First-principles data

ZrSnTe4 (zirconium tin telluride), two-dimensional (2D) nanosheet by GGA-PBE (remark: without LO-TO splitting) → highest phonon wavenumber at q = 0 (without LO–TO splitting) 183 cm⁻¹